BaInCr2O8 (space group P-3) / r2SCAN / magnetic Curie temperature: 69 K / T_ord (mean field): 92 K / Weiss temperature: 92 K / energy width of the spin-wave spectrum: 151 meV
(HNO3)(XeF2) (space group Pnma) / r2SCAN+rVV10 / E_f: -0.58 eV atom⁻¹
Y6Ag5In (space group Cmmm) / r2SCAN / indium electric field gradient (V_zz): -2.69 ×10²¹ V/m² / (V_xx − V_yy)/V_zz at the In site: 0.37 / magnitude of the In quadrupole coupling constant: 50.2 MHz / frequency of the uppermost In NQR line: 8.28 MHz
Pd4Pt3In (space group C2/m) / r2SCAN / unscreened Drude plasma energy: 4.00 eV / lowest bare plasma energy over all polarisations: 3.73 eV / ħω of the lowest plasmon: 22.87 eV / −ε_1/ε_2 at 633 nm: 0.64 / solar absorptance of an opaque sample: 29 % / visible light transmittance of a 10 nm film: 22 %
C7H9N2NaO6 (space group P-1) / r2SCAN+rVV10 / mean Na Bader volume: 8.6 Å³ / mean C Bader volume: 8.6 Å³ / mean O Bader volume: 17.4 Å³ / mean N Bader volume: 11.0 Å³ / mean H Bader volume: 3.4 Å³
Cs2LiTbCl6 (space group Fm-3m) / r2SCAN+rVV10 / E_f: -2.54 eV atom⁻¹
KSrPmBr6 (space group P-31c) / r2SCAN+rVV10 / density of states effective mass for electrons: 6.9 m_e / conduction band effective density of states N_c at 300 K: 4.5e+20 cm^-3 / energy separation between the two lowest conduction bands: 0.00 eV / hole effective mass: 2.9 m_e / m_dh*: 4.3 m_e / effective density of states in the valence band at 300 K: 2.2e+20 cm^-3
CaLaPd5Sb2 (space group P4/mmm) / r2SCAN / absorptive part of the interband relative permittivity at 3 eV: 9.9 / absorptive part of the interband relative permittivity at 5 eV: 5.7